Compound, Symmetry, Theory, Remark, ΔH_mix relative to MgCd3S3Se (Pm) and MgCd3Te3Se (Pm) [meV/atom]
ordered Mg0.25Cd0.75Te0.25S0.5Se0.25, "Pm, monoclinic", HSE06, doubtful: it includes the strain energy of another functional's geometry, 21.00